Simulation summary

Compound & Space group & System & Theory & Remark & ΔE$_{sub}$ [eV] \\
\hline
Sc$_{3}$In$_{3}$Ga$_{2}$N$_{8}$ & No. 10 & Si at the Ga position (Si$_{\mathrm{Ga}}$) (site 2 of 2), 1 out of 4 & PET-OMat-S (machine-learned potential) & - & -0.30 \\
post-perovskite MgSiO$_{3}$ & - & Br at the O position (Br$_{\mathrm{O}}$) (site 2 of 2), 1 out of 36 & WC & doubtful: it includes the strain energy of another functional's geometry & 9.92 \\
Ti5Ge3 & P-31m & Sb substituting for Ge, 1 in 18 & HSE06 & - & 0.65 \\
RbNbS$_{3}$ & No. 8 & As at the S position (As$_{\mathrm{S}}$) (site 3 of 4), 1 out of 18 & LDA & doubtful: it includes the strain energy of another functional's geometry & 2.21 \\
M'-YTaO$_{4}$ & No. 13 & Bi at the Ta position (Bi$_{\mathrm{Ta}}$), 1 out of 4 & PBEsol & - & 7.62 \\
NbCoAl & No. 107 & W at the Nb position (W$_{\mathrm{Nb}}$), 1 out of 9 & PBEsol & - & 0.33 \\
CaPd$_{4}$Ge$_{2}$ & No. 136 & Li at the Pd position (Li$_{\mathrm{Pd}}$), 1 out of 16 & HSE06 & - & 0.41 \\
FeCo$_{7}$Ni$_{2}$ & No. 2 & Ru at the Co position (Ru$_{\mathrm{Co}}$) (next to 9 Co, 1 Fe and 2 Ni), 1 out of 21 & PBEsol & - & 0.67 \\
Ti$_{4}$TaV$_{3}$C$_{4}$ & No. 160 & Mg at the Ti position (Mg$_{\mathrm{Ti}}$) (site 2 of 2), 1 out of 8 & AM05 & doubtful: it includes the strain energy of another functional's geometry & 1.94 \\
In$_{4}$HgTe$_{3}$ & No. 13 & As at the Te position (As$_{\mathrm{Te}}$) (site 2 of 3), 1 out of 12 & vdW-DF2 & doubtful: it includes the strain energy of another functional's geometry & 0.77 \\
B2 FeSi & - & Ta at the Fe position (Ta$_{\mathrm{Fe}}$), 1 out of 16 & HSE06 & - & 2.98 \\
TiWMn$_{4}$ & No. 216 & Mg at the Ti position (Mg$_{\mathrm{Ti}}$), 1 out of 4 & AM05 & doubtful: it includes the strain energy of another functional's geometry & 1.52 \\
YFeSi & P4/nmm & La substituting for Y, 1 in 8 & BLYP & doubtful: it includes the strain energy of another functional's geometry & 0.37 \\
La$_{2}$Pt$_{4}$AlSi$_{3}$ & No. 21 & In at the Si position (In$_{\mathrm{Si}}$) (4-fold site), 1 out of 9 & HSE06 & - & 0.75 \\
BeZnSi$_{2}$P$_{4}$ & No. 82 & Sb at the Zn position (Sb$_{\mathrm{Zn}}$), 1 out of 4 & r2SCAN & - & 4.11 \\
Zr$_{3}$Pt$_{2}$AuAl$_{3}$ & No. 157 & Ni at the Pt position (Ni$_{\mathrm{Pt}}$), 1 out of 6 & PBEsol & - & 1.27 \\
ZnIn$_{2}$ & No. 225 & Cd at the In position (Cd$_{\mathrm{In}}$), 1 out of 16 & vdW-DF-cx & doubtful: it includes the strain energy of another functional's geometry & 0.05 \\
HfPd$_{2}$Ag & No. 123 & Sc at the Hf position (Sc$_{\mathrm{Hf}}$), 1 out of 8 & PET-OMAD-S (machine-learned potential) & - & -0.35 \\
SiO$_{2}$ & No. 15 & Re at the Si position (Re$_{\mathrm{Si}}$) (site 1 of 2), 1 out of 18 & PBEsol & - & 7.81 \\
Al$_{6}$P$_{3}$AsSb$_{2}$ & No. 156 & Ge at the Al position (Ge$_{\mathrm{Al}}$) (site 4 of 6), 1 out of 18 & PBEsol & doubtful & 1.05 \\
A15 Ti$_{3}$Ir & - & Re at the Ti position (Re$_{\mathrm{Ti}}$), 1 out of 24 & LDA & doubtful: it includes the strain energy of another functional's geometry & -0.43 \\
Hf$_{2}$ZrTi$_{3}$N$_{6}$ & No. 156 & Ta at the Hf position (Ta$_{\mathrm{Hf}}$) (site 2 of 2), 1 out of 8 & PBEsol & - & 0.90 \\
Sc$_{4}$In$_{3}$AlN$_{8}$ & No. 25 & C at the N position (C$_{\mathrm{N}}$) (site 3 of 6), 1 out of 16 & PBEsol & - & 3.80 \\
L12 CrPt$_{3}$ & No. 221 & Sb at the Cr position (Sb$_{\mathrm{Cr}}$), 1 out of 8 & PBEsol & doubtful & 0.54 \\
Hf$_{4}$CuSi & No. 124 & Y at the Hf position (Y$_{\mathrm{Hf}}$), 1 out of 16 & r2SCAN & - & 0.78 \\
MgCoNi$_{2}$N & No. 10 & O at the N position (O$_{\mathrm{N}}$), 1 out of 6 & PBEsol & - & -0.21 \\
Ca2AgO6At & R3 & Cl substituting for At, 1 in 4 & r2SCAN & doubtful & 5.26 \\
Ga5Al3As2Sb6 & Pm & Se substituting for As (next to 2 Al and 2 Ga), 1 in 4 & MACE-MPA-0 (machine-learned potential) & - & -0.18 \\
InGaPSb & No. 115 & Si at the Sb position (Si$_{\mathrm{Sb}}$) (next to 4 Ga), 1 out of 8 & MACE-MPA-0+D3(BJ) (machine-learned potential) & - & 0.45 \\
Ca4BiTe2Br & I4/mmm & I substituting for Te, 1 in 10 & r2SCAN & doubtful & 0.99 \\
Be$_{4}$CoAl & No. 216 & Ir at the Co position (Ir$_{\mathrm{Co}}$), 1 out of 8 & HSE06 & - & -2.33 \\
Ga$_{5}$Al$_{3}$As$_{8}$ & No. 115 & Bi at the As position (Bi$_{\mathrm{As}}$) (next to 1 Al and 3 Ga), 1 out of 32 & r2SCAN & - & 1.42 \\